Computed values

Formula, Space group, Functional, Result
rhombohedral AlBiO3, -, r²SCAN+rVV10, theoretical smallest direct gap 3.404 eV
ordered Cs2PbCl2I0.5Br1.5, "Amm2, No. 38", hybrid DFT (HSE06), theoretical smallest direct gap 3.304 eV; hole mass (harmonic mean over directions) 0.416 m_e; median energy of the optical transitions 8.028 eV
C4Cl4S3, P-1, r²SCAN+D3(BJ), theoretical smallest direct gap 2.080 eV
C6H12O2, "P-1, No. 2", rVV10, theoretical smallest direct gap 5.092 eV
Zn6Te5S, I222, DFT (LDA), theoretical smallest direct gap 0.434 eV
C27H20OS2, "P-1, No. 2", vdW-DF3-opt1, theoretical smallest direct gap 1.796 eV
ordered AlP0.25As0.75, "Amm2, No. 38", B3PW91, theoretical smallest direct gap 2.685 eV
Bi2Al2Te3S3, Pm, sX-LDA, theoretical smallest direct gap 0.808 eV